Calculated properties

According to r2SCAN+rVV10 on rescaled r2SCAN geometries, Cl diffusing interstitially in cubic gold (space group Fm$\bar{3}$m, cubic) (remark: not checked against measurements; the small cell strains the interstitial, raising its energy; the small cell strains the saddle, raising its energy; the barrier differs much at the rougher settings that chose the path) has a 3D migration energy barrier E$_{m}$ without zero-point correction of 0.37 eV and a 3D diffusion barrier with r2SCAN zero-point correction of 0.35 eV.

According to PBEsol ΔSCF on r2SCAN geometries, the complex formed by Ta at the Hf position and Sc at the Hf position in HZO (space group Pc, monoclinic) (polar orthorhombic phase, Hf and Zr in alternate (001) planes, charge 0, atom: Ta with 7 O at 1.94 to 2.21 Å, part of the defect) (remark: such values missed their lab check, which had only other elements; the frozen core may make Ta's shifts 10 to 20% too large) has a Ta 4f core-level binding energy shift relative to substitutional Ta on the Hf site in charge state +1 of -0.18 eV.

According to r²SCAN, a Ga atom (neighbours O at 1.86, 1.90, 1.92, 1.97 and 2.19 Å; nearest metal Ga at 2.75 Å; 4.51 Å from the defect) at an O vacancy holding one H (charge 0; as H on metal; the missing O was bonded to 2 Ga and 1 Zn; nearest metals Ga at 1.7 Å, Ga at 1.8 Å, Zn at 2.0 Å, Zn at 3.8 Å and In at 3.8 Å) in amorphous InGaZnO4 (remark: not checked against measurements; a learned potential made the glass; it may ionize in a larger cell; this method's Ga and In couplings were 30 to 70% too small in two measured radicals; the isotropic part lacks core polarization; this form is never the stable one in HSE06) has an a$_{iso}$ for ⁶⁹Ga of 46.0 MHz, a principal hyperfine parameter A$_{ii}$(⁶⁹Ga), smallest by absolute value of 44.3 MHz, a principal ⁶⁹Ga hyperfine coupling constant of intermediate magnitude of 44.5 MHz and a ⁶⁹Ga hyperfine coupling A$_{zz}$ (largest-magnitude principal value) of 49.2 MHz.

At the ωB97X-D3(BJ) level, the reactant complex of the gas-phase protolysis In(CH3O)2F + CH3OH → In(CH3O)3 + HF (singlet) shows a S − ΣS(free reactants) at 298 K, 1 bar of -146.1 J/(mol K) and a Hirshfeld charge of the first reactant fragment of -0.21 e.

At the r2SCAN-D4//ωB97X-D3(BJ) level, the metathesis reaction SnH$_{2}$(CH$_{3}$)$_{2}$ + BH$_{3}$ → SnH$_{3}$(CH$_{3}$) + BH$_{2}$CH$_{3}$ in the gas phase (remark: not checked against measurements) shows a ΔH of reaction at 298 K of -37.5 kJ mol⁻¹.

At the r2SCAN on r2SCAN+rVV10 geometries level, a C atom (in C5HF6O2; bonded to O and 2 C; one of 2 alike) of reacted hexafluoroacetylacetone (enol) (split into C5HF6O2 (on In) and H (on O)) on hydroxylated bixbyite In2O3(111), with 3.4 bridging OH per nm² (coverage 0.56 per nm²) (remark: other products may be lower) shows a Bader charge on C in the ground state of 0.81 e.

At the r2SCAN on HSE06 geometries level, the complex formed by Y at the Zr position and Cl at the O position in monoclinic zirconia (space group P2$_{1}$/c, monoclinic) (charge -1, spin 1/2, on the O site with 3 Zr at a mean 2.09 Å, about C1 symmetry, nucleus: Zr with 7 O at 2.00 to 2.34 Å, 3.29 Å from the atom with the most spin) (remark: hardly checked against measurements for such a metal; the orbital term is left out, and may be large; the isotropic part lacks core polarization; in a test radical the isotropic part was over 25% off the all-electron value) shows an anisotropic component (A∥ − A$_{iso}$)/2 of the ⁹¹Zr hyperfine tensor of -0.49 MHz.

At the r2SCAN+rVV10 level, a surface N atom (bonded to 2 Si, and to Ti of the adsorbate; 0.2 Å below the adsorbate-free surface's top heavy atom) beside intact adsorbed Ti(OiPr)4 on bare (0001) face of beta-Si$_{3}$N$_{4}$ (surface coverage 0.67 nm⁻²) (remark: the surface is metastable, as it has a lower form) shows a distance from N to its nearest bonded Si neighbour of 1.70 Å, a maximum N–Si bond length of 1.75 Å and a bond length between surface N and adsorbate Ti of 1.99 Å.

According to ωB97M-V//ωB97X-D3(BJ), the gas-phase ligand-exchange reaction VCl4 + SiH2Cl2 → VHCl3 + SiHCl3 (remark: not checked against measurements) has a ΔH of reaction at 298 K of 25.5 kJ mol⁻¹, a Δ$_{r}$G(100 °C, 1 bar) of 16.7 kJ mol⁻¹, a Δ$_{r}$G(200 °C, 1 bar) of 14.2 kJ mol⁻¹, a Δ$_{r}$G(300 °C, 1 bar) of 11.6 kJ mol⁻¹ and a Δ$_{r}$G(400 °C, 1 bar) of 9.0 kJ mol⁻¹.

According to HSE06 on r2SCAN geometries, a Zn atom (bonded to 4 O; 3.69 Å from the defect) at interstitial H (charge -1; as H on metal; nearest metals Zn at 1.7 Å, Zn at 1.8 Å, Zn at 2.8 Å, Zn at 3.1 Å and In at 3.5 Å) in amorphous In-Zn oxide (In:Zn = 1:1) (remark: such values missed their lab check; a learned potential made the glass; usually not the lowest form at this charge) has a ⁶⁷Zn NQCC (C_Q) of 22.0 MHz.

At the r²SCAN level, an O atom (bonded to 1 In, 1 Ga and 1 Zn; 3.94 Å from the defect) at an O vacancy holding one H (charge -1; as H on metal; the missing O was bonded to 1 In, 1 Ga and 1 Zn; nearest metals Zn at 1.9 Å, Ga at 1.9 Å, In at 2.2 Å, Ga at 3.2 Å and In at 3.7 Å) in amorphous indium gallium zinc oxide with an atomic ratio of In:Ga:Zn = 3:2:1 (remark: not checked against measurements; a learned potential made the glass; metals trap two of the electrons, and in HSE06 such forms are almost never as stable as charge +1; without the cell's charged background, about 0.2 eV higher per unit of positive charge; with the core hole its sign may differ) shows an initial-state O 1s binding energy relative to the average for oxygen in the defect-free film of 0.20 eV and an O 1s binding energy shift in the initial-state approximation, relative to the same atom without the defect of -0.20 eV.

According to rev-vdW-DF2, an ordered monolayer of the phosphonic acid C12H11O3P (R-PO(OH)2 → RPO3H* + H*, R = biphenyl-4-yl, H* on a surface anion) on bare wurtzite ZnO(10$\bar{1}$0) (2.39 molecules per square nanometre, with 2 in the computational cell) (remark: this kind of calculation missed its lab check; such tilts were far too large; protons moved, so the layer isn't quite the equation's product) has a mean chain tilt from the substrate normal of 52.5 °.

At the HSE06-D3(BJ)//r2SCAN+rVV10 level, the etch step CH2F2(g) → CH2 (on 1 Si) + 2 F (each on 1 Si) (CH2F2 breaking its C-F bond) on 4H-SiC(11$\bar{2}$0), bare (1.07 nm² slab cell) (remark: not checked against measurements) shows an adsorption energy E$_{ads}$ prior to reaction, with negative values for exothermic adsorption of -0.57 eV.

According to B3LYP-D4/C-PCM, the first transition state in the aqueous oxidation of the Si-Si bond of SiH(OSiH3)2-SiH3 (a cluster model of silicon's native oxide) by H2O2 with F⁻ (3 further explicit waters, etchant at 1 mol/L, its parts already together, multistep oxidation; at this point: Si-O forms and H transfer) has an internuclear distance of the scissile Si–Si bond to the leaving group of 2.355 Å, an imaginary frequency magnitude of 99 cm⁻¹, a length of the forming Si–O bond of 2.016 Å and a ∠(forming bond, bond to LG) of 86 °.

According to PBE0-D3(BJ) on r2SCAN+rVV10 geometries, the reaction Nb-O + H2S → Nb-SH + H-O of one molecule with one Nb-O bond in a-Nb$_{2}$O$_{5}$ (lowest of all such bonds tested) (remark: the same calculation in r2SCAN+rVV10 missed its lab check on reaction energies; a learned potential made the glass; the search is unsure in glasses with a metal; the attacked bond doesn't fully break) has a reaction energy relative to the gas-phase molecule and the pristine glass (negative = exothermic) of -0.68 eV.

According to HSE, an interstitial Co atom in orthorhombic antimony trisulfide has a d$_{min}$(Co–S), q = +2 of 2.30 Å, a d$_{min}$(Co–S), q = 0 of 2.28 Å and a d$_{min}$(Co–S), q = -5 of 2.17 Å.

At the HSE level, the complex formed by an O monovacancy and Y at the Hf position in o-hafnium oxide (space group Pca2$_{1}$, orthorhombic) (lowest formation energy configuration for each q) (remark: not checked against measurements) shows an ε(+/0) − E$_{v}$ of 3.89 eV, a pressure coefficient of ε(+1/0) − E$_{V}$ of -7 meV/GPa and a shift per unit pressure of the (+1/0) trap depth measured from the conduction band edge, E$_{C}$ − E$_{T}$ of 16 meV/GPa.

According to RPBE, the complex formed by a substitutional N atom and a substitutional In atom in germanium-I (at the measured lattice, charge 0, C3v symmetry, local vibrational mode: the highest of 2, 2-fold degenerate) has a harmonic vibrational frequency (64-site supercell, single k-point) of 425 cm⁻¹.

According to PBEsol ΔSCF on HSE06 geometries, a Si atom (bonded to 4 O at 1.61 to 1.67 Å; 2.6 Å from the defect's centre; 0.2 Å into the amorphous HfO2 from the interface) at interstitial H (charge +1; 0.9 Å into the amorphous SiO2 from the interface) in a stack of amorphous SiO$_{2}$ capped with amorphous HfO$_{2}$ (remark: atoms' shifts narrowly missed their lab check; one small model of the interface; the frozen core made Si's shifts 12% too large in test molecules; includes this model's interface dipole) has a Si 2p core-level shift with respect to the mean binding energy in the interior of a-SiO$_{2}$ without the defect of 0.05 eV, a Si 2p binding energy shift due to initial-state effects, relative to the line averaged over the interior of the amorphous SiO$_{2}$ before the defect is introduced of 0.51 eV and a final-state relaxation component of the silicon 2p photoemission shift from the average line inside the amorphous SiO$_{2}$ before the defect is introduced of -0.46 eV.

At the r²SCAN level, Br on Si's site in diamond cubic Si (space group Fd-3m) (charge +2, 1 unpaired electron) shows a Br off-site displacement Δr of 0.08 Å.

According to HSE, the complex formed by Li at the Ga position and As at the N position in hexagonal gallium nitride (charge +1, spin 1/2, about C1 symmetry, nucleus: Ga with 4 N at 1.93 to 1.97 Å and 1 Li at 2.58 Å, 4.12 Å from the atom with the most spin) (remark: a lower, rearranged state exists; the isotropic part lacks core polarization) has an isotropic hf interaction constant a of ⁶⁹Ga of -23.6 MHz and a b(⁶⁹Ga) (axial hf term, A∥ = a + 2b) of 1.85 MHz.

At the HSE level, C on Si's site near the interface of SiO2 on the polar faces of 4H-SiC (2.3 Å into the amorphous SiO2 from interface 2, the C face, (000-1), of 4H-SiC against SiO2, at a site bonded to 4 O) (remark: one site in one model) shows a net spin polarization N↑ − N↓ in charge state 0 of 0.00 μ_B, a nearest-neighbour distance of the C atom (C–O), q = 0 of 1.262 Å and a q$_{IAO}$(C), charge state 0 of 0.81 e.

At the optB86b-vdW on r2SCAN geometries level, La at the Sc position in cubic ScAl (space group Pm$\bar{3}$m, cubic) (Δμ$_{i}$ ≤ 0 and vacancy E$_{f}$ ≥ 0 as the only bounds on the rich limits, no limits from other compounds) (remark: not checked against measurements; may not be converged with the cell's size) shows a La impurity formation energy in the Sc-rich limit, referenced to bulk La of 0.86 eV and a La impurity formation energy in the Al-rich limit, referenced to bulk La of -0.09 eV.

At the r2SCAN with semicore states level, a Zn atom (bonded to 4 O at 1.94 to 2.13 Å) in a-In-Zn-O (cation ratio In:Zn = 1:5) (defect-free quenched configuration #5) (remark: such values missed their lab check; a learned potential made the glass) shows a ⁶⁷Zn NQCC (C_Q) of 27.2 MHz.